V2NiAl2B2 (Cmmm) (-3% biaxial (001) strain at constant perpendicular cell length) was studied in r2SCAN meta-GGA, where its density of states within about 0.2 eV of the Fermi level equals 0.519 states/eV per atom, its energy relative to the unstrained cell equals 30.82 meV/atom and its mean in-plane stress, positive in tension equals -16.57 GPa.